{"formula": "interstitial O2 in low-density a-InGaZnO4 (5.24 g/cm³)", "case": "void-adjacent site where it sits as triplet O2 in charge state 0, neither O bonded to a metal", "xc": "HSE", "remark": "a learned potential made the glass; not checked against measurements, and a related check on crystals missed; one site in one model; includes a lasting rearrangement of the glass", "transition level (0/2-) below Ec [eV]": 0.67, "acceptor level (0/-) below Ec [eV]": 0.38, "double acceptor level (-/2-) below Ec [eV]": 0.95}